| Formula | Space group | Method | Result |
|---|---|---|---|
| Zn2GaSn intermetallic | I-42d, #122 | r2SCAN | mean Bader basin volume V_Bader of Zn 17.5 Å3; mean Bader basin volume V_Bader of Ga 19.2 Å3; mean Bader basin volume V_Bader of Sn 26.8 Å3 |
| C3H5BrCuN3S | P21/c, #14 | r2SCAN+rVV10 | mean Bader basin volume V_Bader of Cu 14.0 Å3; mean Bader basin volume V_Bader of C 8.5 Å3; mean Bader basin volume V_Bader of N 13.2 Å3; mean Bader basin volume V_Bader of H 5.6 Å3; mean Bader basin volume V_Bader of S 24.6 Å3; mean Bader basin volume V_Bader of Br 36.0 Å3 |
| Mg4TiNb3N8 (magnesium titanium niobium nitride) | R-3m, #166 | r2SCAN | mean Bader basin volume V_Bader of Mg 4.6 Å3; mean Bader basin volume V_Bader of Ti 7.7 Å3; mean Bader basin volume V_Bader of Nb 10.2 Å3; mean Bader basin volume V_Bader of N 13.5 Å3 |
| Ag2TeO3 | P21/c | r2SCAN | mean Bader basin volume V_Bader of Ag 18.4 Å3; mean Bader basin volume V_Bader of Te 16.7 Å3; mean Bader basin volume V_Bader of O 12.7 Å3 |
| Pd8AgZn2 | C2/m | r2SCAN | mean Bader basin volume V_Bader of Pd 15.7 Å3; mean Bader basin volume V_Bader of Ag 15.1 Å3; mean Bader basin volume V_Bader of Zn 11.0 Å3 |
| Ca2AuN (calcium gold nitride) | R-3m, #166 | r2SCAN | mean Bader basin volume V_Bader of Ca 13.2 Å3; mean Bader basin volume V_Bader of Au 33.7 Å3; mean Bader basin volume V_Bader of N 20.6 Å3 |
| In3Bi intermetallic | I4/mmm, #139 | r2SCAN+rVV10 | mean Bader basin volume V_Bader of In 26.2 Å3; mean Bader basin volume V_Bader of Bi 32.0 Å3 |
| GaTi5S8 (gallium titanium sulfide) | C2/m, #12 | r2SCAN | mean Bader basin volume V_Bader of Ga 24.2 Å3; mean Bader basin volume V_Bader of Ti 9.2 Å3; mean Bader basin volume V_Bader of S 23.7 Å3 |
| LaY3Sb4 (lanthanum yttrium antimonide) | Cmmm, #65 | r2SCAN+rVV10 | mean Bader basin volume V_Bader of La 23.3 Å3; mean Bader basin volume V_Bader of Y 17.2 Å3; mean Bader basin volume V_Bader of Sb 43.0 Å3 |
| Ca2GeSe3 | Immm | r2SCAN+rVV10 | mean Bader basin volume V_Bader of Ca 13.6 Å3; mean Bader basin volume V_Bader of Ge 18.9 Å3; mean Bader basin volume V_Bader of Se 34.1 Å3 |
| Ag2ZnSiSe4 | I-4, #82 | r2SCAN | mean Bader basin volume V_Bader of Ag 23.3 Å3; mean Bader basin volume V_Bader of Zn 14.7 Å3; mean Bader basin volume V_Bader of Si 8.8 Å3; mean Bader basin volume V_Bader of Se 30.7 Å3 |
| PrPm5N6 (praseodymium promethium nitride) | C2/m, #12 | r2SCAN | mean Bader basin volume V_Bader of Pr 18.1 Å3; mean Bader basin volume V_Bader of Pm 17.0 Å3; mean Bader basin volume V_Bader of N 16.4 Å3 |
| C9H10O3 | P21, #4 | r2SCAN+rVV10 | mean Bader basin volume V_Bader of C 9.9 Å3; mean Bader basin volume V_Bader of H 6.2 Å3; mean Bader basin volume V_Bader of O 15.0 Å3 |
| La3Rh7Zn2 intermetallic | R-3m, #166 | r2SCAN | mean Bader basin volume V_Bader of La 20.0 Å3; mean Bader basin volume V_Bader of Rh 18.5 Å3; mean Bader basin volume V_Bader of Zn 12.8 Å3 |
| Cu2MnO4 (copper manganese oxide) | Fdd2, #43 | r2SCAN+U | mean Bader basin volume V_Bader of Cu 9.8 Å3; mean Bader basin volume V_Bader of Mn 9.6 Å3; mean Bader basin volume V_Bader of O 12.1 Å3 |
| La6TcBr10 (lanthanum technetium bromide) | P-1, #2 | r2SCAN+rVV10 | mean Bader basin volume V_Bader of La 24.3 Å3; mean Bader basin volume V_Bader of Tc 34.9 Å3; mean Bader basin volume V_Bader of Br 40.8 Å3 |